DFT results

Formula	Case	Functional	Remark	Result
silanol-terminated SiO2 (α-cristobalite, (101) face) with 4.9 single ≡Si–OH sites per nm²	Cl atom (in Cl3H3MoN2; bonded to Mo; accepting 2 H bonds from O) of the adsorbed product of the step O-MoCl4* + N2H4 → O-MoCl3(NHNH2)* + HCl (earlier: MoCl5 binds at O-H and loses Cl as HCl), θ = 0.61 nm⁻²	PBEsol ΔSCF on r²SCAN+rVV10 geometries	its lab check passed, but had no case like this; the product may have lower forms	Cl 2p3/2 XPS peak position on a binding-energy scale zeroed at the adsorbate-free surface's vacuum level and calibrated with one measured line 204.11 eV
pristine W(110)	Cl atom (in Cl2Si; bonded to Si) of reacted Si2Cl6 (split into ClSi (on W), Cl2Si (on W) and 3 × Cl (on W)), θ = 0.88 nm⁻²	PBEsol ΔSCF on r²SCAN+rVV10 geometries	its lab check passed, but had no case like this; other products may be lower	Cl 2p3/2 XPS peak position on a Fermi-referenced binding-energy scale calibrated with one measured line 198.91 eV
bare Ru(0001)	Cl atom (in Cl3W; bonded to W) of the adsorbed product of the step WCl4* → WCl3* + Cl* (earlier: WCl5 dissociates at its bond to Cl), coverage 0.99 per nm²	PBEsol ΔSCF on r²SCAN+rVV10 geometries	its lab check passed, but had no case like this; the product may have lower forms	Cl 2p3/2 XPS peak position on a Fermi-referenced binding-energy scale calibrated with one measured line 197.98 eV
clean RuAl(110) slab	Cl atom (bonded to 2 Ru and Al of the surface) of reacted SiMe3Cl (split into C2H6Si (on Ru), CH3 (on Ru) and Cl (on Al and Ru)), θ = 1.00 nm⁻²	PBEsol ΔSCF on r²SCAN+rVV10 geometries	its lab check passed, but had no case like this; other products may be lower	Cl 2p3/2 XPS peak position on a Fermi-referenced binding-energy scale calibrated with one measured line 198.95 eV
TiN(111) with a complete O monolayer at the would-be N positions and 1/3 ML of H bound to O	Cl atom (in ClMoO2; bonded to Mo) of the adsorbed product of the step O-H* + MoO2Cl2 → O-MoO2Cl* + HCl, θ = 1.08 nm⁻²	r²SCAN ΔSCF on r²SCAN+rVV10 geometries	its lab check passed, but had no case like this; an idealized termination; the product may have lower forms	Cl 2p3/2 XPS peak position on a Fermi-referenced binding-energy scale calibrated with one measured line 199.02 eV
pristine Ir(111)	Cl atom (in ClSi; bonded to Si) of reacted SiH3Cl (split into ClSi (on Ir) and 3 × H (on Ir)), θ = 0.98 nm⁻²	RPBE ΔSCF on r²SCAN+rVV10 geometries	its lab check passed, but had no case like this; other products may be lower	Cl 2p3/2 XPS peak position on a Fermi-referenced binding-energy scale calibrated with one measured line 199.60 eV
pristine Mo(110)	Cl atom (bonded to Al, and to 2 Mo of the surface) of intact adsorbed AlCl3, θ = 0.89 nm⁻²	RPBE ΔSCF on r²SCAN+rVV10 geometries	its lab check passed, but had no case like this; at best metastable, as a reacted form is lower	Cl 2p3/2 XPS peak position on a Fermi-referenced binding-energy scale calibrated with one measured line 199.32 eV
pristine Rh(111)	Cl atom (in CH3AlCl; bonded to Al, and to Rh of the surface) of reacted AlMe2Cl (split into CH3AlCl (on Rh) and CH3 (on Rh)), θ = 1.01 nm⁻²	PBEsol ΔSCF on r²SCAN+rVV10 geometries	its lab check passed, but had no case like this; other products may be lower	Cl 2p3/2 XPS peak position on a Fermi-referenced binding-energy scale calibrated with one measured line 198.52 eV